{"compound": "hydrogen interstitial near the interface of nitrided SiO2 on polar 4H-SiC surfaces", "system": "defect 0.2 Å deep in amorphous SiO2 from interface no. 2, nitridated SiO2 on the C face of (000-1) 4H-SiC, bonding to 1 N at net charge +1 and 1 C at -1", "method": "DFT-r2SCAN", "remark": "one site in one model; a metastable level in HSE06; includes a wider rearrangement of the stack; its rebonding leaves an atom further out short of a bond; the same calculation in HSE06 missed its lab check", "E(+1/0) − EV in terms of the 4H-SiC valence band edge [eV]": 1.04, "E(0/-1) − EV in terms of the 4H-SiC valence band edge [eV]": 1.18}